First-principles data

Compound; Space group; Functional; Result
A15 V3Al; -; BEEF-vdW; "density of states within about 0.4 eV of the Fermi level 1.482 states/eV per atom; spin polarisation near the Fermi level -4.73 %; largest spin moment on one atom 0.248 μB"
Nb5Te4; #87; HSE06; density of states within about 0.4 eV of the Fermi level 0.435 states/eV per atom